Pd₃Pt₄Cu₂ (C2/m, No. 12) by DFT (r2SCAN) -> Pd 4d electron count per atom (filled states) 9.3, Pd 4d-band center vs. E_F (occupied states) -2.87 eV, Pt 5d electron count per atom (filled states) 9.0, Pt 5d-band center vs. E_F (occupied states) -3.12 eV, Cu 3d electron count per atom (filled states) 9.7, Cu 3d-band center vs. E_F (occupied states) -2.16 eV
Pt₂PdIn (P2₁/m, No. 11) by DFT (r2SCAN) -> Pt 5d electron count per atom (filled states) 9.0, Pt 5d-band center vs. E_F (occupied states) -2.95 eV, Pd 4d electron count per atom (filled states) 9.3, Pd 4d-band center vs. E_F (occupied states) -2.87 eV, In 5s electron count per atom (filled states) 1.1, In 5s-band center vs. E_F (occupied states) -6.73 eV
Hf₂PdZnGe₂ (Pmc2₁, No. 26) by DFT (r2SCAN) -> Hf 5d electron count per atom (filled states) 3.2, Hf 5d-band center vs. E_F (occupied states) -2.58 eV, Pd 4d electron count per atom (filled states) 9.2, Pd 4d-band center vs. E_F (occupied states) -4.02 eV, Zn 3d electron count per atom (filled states) 9.9, Zn 3d-band center vs. E_F (occupied states) -8.06 eV
BaRh₆Sb₄ (P6̄m2, No. 187) by DFT (r2SCAN) -> Sb 5p electron count per atom (filled states) 3.3, Sb 5p-band center vs. E_F (occupied states) -4.32 eV
CaScAu₄Zn₂ (R3̄m, No. 166) by DFT (r2SCAN) -> Sc 3d electron count per atom (filled states) 2.0, Sc 3d-band center vs. E_F (occupied states) -2.79 eV, Au 5d electron count per atom (filled states) 9.7, Au 5d-band center vs. E_F (occupied states) -4.90 eV, Zn 3d electron count per atom (filled states) 10, Zn 3d-band center vs. E_F (occupied states) -7.55 eV
LaCu₂In₂ (C2/m, No. 12) by DFT (r2SCAN) -> In 5s electron count per atom (filled states) 1.2, In 5s-band center vs. E_F (occupied states) -5.81 eV, In 5p electron count per atom (filled states) 2.3, In 5p-band center vs. E_F (occupied states) -2.56 eV
LaMg₃Ge₂ (C2/m, No. 12) by DFT (r2SCAN) -> Ge 4p electron count per atom (filled states) 3.7, Ge 4p-band center vs. E_F (occupied states) -2.87 eV
Pb₃Se₂I₂ (C2/m, No. 12) by r²SCAN+rVV10 -> Pb 6s electron count per atom (filled states) 2.0, occupied Pb 6s band centre relative to the VBM -7.30 eV, Pb 6p electron count per atom (filled states) 1.6, Se 4p electron count per atom (filled states) 4.6, occupied Se 4p band centre relative to the VBM -1.99 eV, I 5p electron count per atom (filled states) 5.3
SrYCuS₃ (P2₁/m, No. 11) by DFT (r2SCAN) -> Y 4d electron count per atom (filled states) 1.8, Cu 3d electron count per atom (filled states) 9.7, occupied Cu 3d band centre relative to the VBM -2.05 eV, S 3p electron count per atom (filled states) 5.0, occupied S 3p band centre relative to the VBM -3.23 eV
CdIn2Te3Se (P1) by r²SCAN+rVV10 -> Cd 4d electron count per atom (filled states) 10, occupied Cd 4d band centre relative to the VBM -8.26 eV, In 5s electron count per atom (filled states) 1.1, occupied In 5s band centre relative to the VBM -5.86 eV, In 5p electron count per atom (filled states) 1.7, Te 5s electron count per atom (filled states) 1.8
Ba6RhPtAg2 (P21/c) by DFT (r2SCAN) -> Ag 4d electron count per atom (filled states) 9.9, Ag 4d-band center vs. E_F (occupied states) -4.80 eV
Sr₂Co(SeO₃)₂Cl₂ (P2₁/c, No. 14) by r²SCAN+U -> O 2p electron count per atom (filled states) 5.0, occupied O 2p band centre relative to the VBM -2.90 eV
TlCuSn2S4 (Cmcm) by DFT (r2SCAN) -> Tl 6s electron count per atom (filled states) 1.9, Tl 6s-band center vs. E_F (occupied states) -4.97 eV, Tl 6p electron count per atom (filled states) 0.9, Cu 3d electron count per atom (filled states) 9.7, Cu 3d-band center vs. E_F (occupied states) -2.28 eV, Sn 5s electron count per atom (filled states) 1.6
triuranium disilicide (P4/mbm, No. 127) by DFT (r2SCAN) -> U 6d electron count per atom (filled states) 2.8, U 6d-band center vs. E_F (occupied states) -2.04 eV, U 5f electron count per atom (filled states) 2.8, U 5f-band center vs. E_F (occupied states) -0.66 eV, Si 3p electron count per atom (filled states) 2.5, Si 3p-band center vs. E_F (occupied states) -2.53 eV
Tl₄CaMn₃F₁₂ (Im3̄m, No. 229) by r²SCAN+U -> F 2p electron count per atom (filled states) 5.7, occupied F 2p band centre relative to the VBM -4.13 eV
VWP2 (P-3m1) by DFT (r2SCAN) -> V 3d electron count per atom (filled states) 4.2, V 3d-band center vs. E_F (occupied states) -2.42 eV, W 5d electron count per atom (filled states) 5.2, W 5d-band center vs. E_F (occupied states) -3.61 eV, P 3p electron count per atom (filled states) 3.5, P 3p-band center vs. E_F (occupied states) -4.86 eV
B2 EuCd by DFT (r2SCAN) -> Eu 5d electron count per atom (filled states) 2.0, Eu 5d-band center vs. E_F (occupied states) -1.64 eV, Eu 4f electron count per atom (filled states) 6.9, Eu 4f-band center vs. E_F (occupied states) -0.43 eV, Cd 4d electron count per atom (filled states) 9.9, Cd 4d-band center vs. E_F (occupied states) -8.92 eV
Pd₆AuSn₂ (C2/m, No. 12) by DFT (r2SCAN) -> Pd 4d electron count per atom (filled states) 9.4, Pd 4d-band center vs. E_F (occupied states) -2.80 eV, Au 5d electron count per atom (filled states) 9.7, Au 5d-band center vs. E_F (occupied states) -4.54 eV, Sn 5s electron count per atom (filled states) 1.4, Sn 5s-band center vs. E_F (occupied states) -8.17 eV
C₃₂H₃₀Cu₂N₆O₆ (P1̄, No. 2) by r²SCAN+rVV10 -> C 2p electron count per atom (filled states) 2.6, occupied C 2p band centre relative to the VBM -5.84 eV, O 2p electron count per atom (filled states) 4.7, occupied O 2p band centre relative to the VBM -4.66 eV
C₇H₁₂N₆ (P1̄, No. 2) by r²SCAN+rVV10 -> C 2p electron count per atom (filled states) 2.7, occupied C 2p band centre relative to the VBM -5.79 eV, H 1s electron count per atom (filled states) 0.6, occupied H 1s band centre relative to the VBM -6.33 eV, N 2p electron count per atom (filled states) 3.7, occupied N 2p band centre relative to the VBM -4.96 eV
Y₂Ni₃PtSi₄ (P4̄m2, No. 115) by DFT (r2SCAN) -> Si 3p electron count per atom (filled states) 3.0, Si 3p-band center vs. E_F (occupied states) -3.88 eV
ZnMnP2O7 (P21/c) by r²SCAN+U -> O 2p electron count per atom (filled states) 5.1, occupied O 2p band centre relative to the VBM -4.29 eV
Ni₇Ir₂Cu₂ (P1̄, No. 2) by DFT (r2SCAN) -> Ni 3d electron count per atom (filled states) 8.8, Ni 3d-band center vs. E_F (occupied states) -2.20 eV, Ir 5d electron count per atom (filled states) 8.1, Ir 5d-band center vs. E_F (occupied states) -3.57 eV, Cu 3d electron count per atom (filled states) 9.7, Cu 3d-band center vs. E_F (occupied states) -3.10 eV
C₁₈H₁₃FO₂ (P2₁, No. 4) by r²SCAN+rVV10 -> C 2p electron count per atom (filled states) 2.8, occupied C 2p band centre relative to the VBM -5.48 eV, H 1s electron count per atom (filled states) 0.7, occupied H 1s band centre relative to the VBM -6.50 eV, O 2p electron count per atom (filled states) 4.6, occupied O 2p band centre relative to the VBM -4.94 eV
Y2ScTe4 (C2/m) by r²SCAN+rVV10 -> Y 4d electron count per atom (filled states) 2.0, Sc 3d electron count per atom (filled states) 1.8, Sc 3d-band center vs. E_F (occupied states) -2.71 eV, Te 5s electron count per atom (filled states) 1.7, Te 5s-band center vs. E_F (occupied states) -11.77 eV, Te 5p electron count per atom (filled states) 4.6
BaSrCd₂O₂S₂ (P3m1, No. 156) by DFT (r2SCAN) -> Ba 5p electron count per atom (filled states) 6.0, occupied Ba 5p band centre relative to the VBM -10.65 eV, Cd 4d electron count per atom (filled states) 10, occupied Cd 4d band centre relative to the VBM -7.09 eV, O 2p electron count per atom (filled states) 5.4, occupied O 2p band centre relative to the VBM -0.92 eV
Zr₈C₂N (C2/m, No. 12) by DFT (r2SCAN) -> Zr 4d electron count per atom (filled states) 2.9, Zr 4d-band center vs. E_F (occupied states) -1.55 eV, C 2p electron count per atom (filled states) 3.3, C 2p-band center vs. E_F (occupied states) -2.72 eV, N 2p electron count per atom (filled states) 4.1, N 2p-band center vs. E_F (occupied states) -4.50 eV
YCuIn (Pmma, No. 51) by DFT (r2SCAN) -> Y 4d electron count per atom (filled states) 2.2, Y 4d-band center vs. E_F (occupied states) -2.09 eV, Cu 3d electron count per atom (filled states) 9.7, Cu 3d-band center vs. E_F (occupied states) -3.35 eV, In 5s electron count per atom (filled states) 1.2, In 5s-band center vs. E_F (occupied states) -5.87 eV
SrLaMg2 (P4/mmm) by DFT (r2SCAN) -> La 5d electron count per atom (filled states) 2.9, La 5d-band center vs. E_F (occupied states) -1.13 eV, La 4f electron count per atom (filled states) 0.1, La 4f-band center vs. E_F (occupied states) -0.54 eV
La₅Al (Cmmm, No. 65) by DFT (r2SCAN) -> La 5d electron count per atom (filled states) 2.3, La 5d-band center vs. E_F (occupied states) -0.98 eV, La 4f electron count per atom (filled states) 0.1, La 4f-band center vs. E_F (occupied states) -0.64 eV, Al 3p electron count per atom (filled states) 2.0, Al 3p-band center vs. E_F (occupied states) -1.26 eV
CaCo₂CP (Cmcm, No. 63) by DFT (r2SCAN) -> Co 3d electron count per atom (filled states) 7.9, Co 3d-band center vs. E_F (occupied states) -2.49 eV, C 2p electron count per atom (filled states) 3.3, C 2p-band center vs. E_F (occupied states) -4.09 eV, P 3p electron count per atom (filled states) 3.9, P 3p-band center vs. E_F (occupied states) -4.79 eV
C₁₀H₁₀FeN₄O₁₀ (P1̄, No. 2) by r²SCAN+rVV10 -> N 2p electron count per atom (filled states) 3.0, occupied N 2p band centre relative to the VBM -6.80 eV, H 1s electron count per atom (filled states) 0.3, occupied H 1s band centre relative to the VBM -9.32 eV